Formula; Symmetry; System; Functional; Remark; Result; experiment
SnO; -; As_O in a sheet, As doping level: 12.5%; r2SCAN; -; WF 4.73 eV; -
NbYO4; P2/c; -; PBE; -; electron band mass 1.80 m_e; -
rock-salt HfC; -; (001) slab, 11.4 Å thick; PBEsol; doubtful: it includes the strain energy of another functional's geometry; surface energy per unit area 1.94 J/m²; HfC (phase not stated): mean surface energy 1.825 J/m² (1773 K, multiphase equilibrium)
Hf4CN3; R-3m; (11-20) slab, 8.0 Å thick; PBEsol; -; density of states N(E) averaged over approximately E_F ± 0.2 eV 0.479 states/eV per atom; -
ilmenite NbNaO3; -; (10-11) slab, 13.4 Å thick; HSE06+D3(BJ); -; calculated electronic band gap 5.34 eV; bulk NbNaO3 (Pbcm): band gap 3.4 eV (approximate typical value)
AlGaSc2N4; P4/mmm; (110) slab, 8.7 Å thick; SCAN; -; calculated electronic band gap 0.77 eV; -
NbS2; P6_3/mmc; two-dimensional crystal, 2-layer slab; LDA; -; WF 6.35 eV; -
AlZr2; I4/mcm; neutral V_Al, -0.8% biaxial strain in the (001) plane, 24-atom supercell; PBEsol; -; density of states N(E) averaged over approximately E_F ± 0.4 eV 1.071 states/eV per atom; -
Al4Bi3LaO12; Im-3m; -; PBEsol; -; cell volume per atom 10.6 Å^3/atom; -
Sn2MgBr6; P-31m; -; PBEsol; -; "elastic modulus C13 28.54 GPa; elastic modulus C33 44.29 GPa; elastic modulus C44 18.45 GPa; isotropic Poisson ratio (VRH) 0.353; v_L (polycrystal) 3.266 km s⁻¹; transverse wave speed c_T in a polycrystalline solid 1.558 km s⁻¹"; -
Al2PAs; R3m; Ge substituting for P, under +1.2% of biaxial strain in the (0001) plane ({111} on the underlying cubic axes), 1 in 7; PBEsol; -; "unit-cell parameter a 3.989 angstrom; cell length c 19.22 angstrom; mean dopant–neighbour distance over the 4 closest atoms 2.467 angstrom; volume change per atom 0.135 %"; -
Ag2CsCl2I; P2_1/m; -; PBEsol; -; "unit-cell parameter a 7.550 angstrom; b lattice parameter 5.767 angstrom; cell length c 9.218 angstrom; ρ 4.775 g/cm3; average nearest-neighbor distance ⟨d_NN⟩ 2.766 angstrom; conventional-cell β 108.7 deg"; -
MnS; Cmc2_1; Se_S, 1 in every 16 substituted; PBE; -; "unit-cell parameter a 3.915 angstrom; b lattice parameter 6.654 angstrom; cell length c 6.420 angstrom; mean dopant–neighbour distance over the 4 closest atoms 2.506 angstrom; volume change per atom 1.034 %"; -
W2Mo2Se3STe4; -; sheet; HSE06@PBE; -; calculated electronic band gap 1.74 eV; -
Cd3ZnSe4; Cm; (010) surface, 6.3 Å film; HSE06@PBE; -; calculated lowest direct band-gap energy E_dir 2.690 eV; -
Mo3W; R-3m; (0001) slab, 5.5 Å thick; PBE; -; surface energy per unit area 3.19 J/m²; -